DFT results

Formula  Space group  Case  Theory  Result
YHfCu$_{2}$  P4/mmm  -  SevenNet-0 (machine-learned potential)  bulk modulus K 93 GPa
BClBrI  P2$_{1}$/m  at 3 GPa  PET-OMat-S+D3(BJ) (machine-learned potential)  volume 25.9 Å^3/atom